First-principles data

Formula & Symmetry & System & Theory & Remark & Result \\
\hline
Sb$_{2}$SeTe$_{2}$ & - & sheet, under an in-plane biaxial strain of +0.5% & HSE06@PBE & doubtful & calculated lowest direct bandgap 1.311 eV \\
Ag$_{4}$Cd$_{2}$PdZn & R$\bar{3}$m & - & MACE-MPA-0 (machine-learned potential) & - & mean atomic volume 17.9 Å³/atom \\
Cl$_{2}$N$_{2}$TiZr & Pmm2 & - & SevenNet-0+D3(BJ) (machine-learned potential) & - & ΔH$_{f}$ -1.73 eV per atom \\
ordered W$_{0.75}$Mo$_{0.25}$Se$_{2}$ & P$\bar{6}$m2 & - & HSE06@PBE & - & calculated VBM–CBM gap 1.22 eV \\
As$_{4}$I$_{3}$P$_{3}$ & - & sheet & PBEsol+D3 & doubtful & E$_{vac}$ − E$_{CBM}$ 4.99 eV \\
InN & - & ε$_{biax}$ = +1.5% in the (0001) plane & PBE+D3(BJ) & - & strain energy 4.801 meV per atom; avg. in-plane stress (+ = tension) 3.145 GPa \\
ordered Hf$_{0.5}$Zr$_{0.5}$N & P4/mmm & - & optB86b-vdW & - & DOS within ~0.2 eV of E$_{F}$ 0.309 states/eV per atom; ⟨v$_{F}$⟩ 10.09 10⁵ m/s \\
ordered Ta$_{0.5}$Nb$_{0.5}$Al$_{3}$ & P4/mmm & ε$_{biax}$ = +0.5% in the (001) plane & TPSS & - & DOS within ~0.2 eV of E$_{F}$ 0.131 states/eV per atom \\
ordered Zr$_{0.75}$Ti$_{0.25}$Se$_{2}$ & Pmm2 & - & LDA & - & mean atomic volume 22.0 Å³/atom \\
C$_{4}$Hf$_{3}$Nb$_{3}$ & P3m1 & under 5 GPa pressure & r²SCAN & - & mean atomic volume 13.9 Å³/atom \\
β-N$_{4}$Sn$_{3}$ & - & [0001] axis strained uniaxially by -1.5% & GGA-PBEsol & - & strain energy 2.687 meV per atom; longitudinal stress in uniaxial tension (+) or compression (−) -3.378 GPa \\
As$_{2}$GeSTe$_{3}$ & - & sheet & RPBE & doubtful & ionisation energy 4.68 eV \\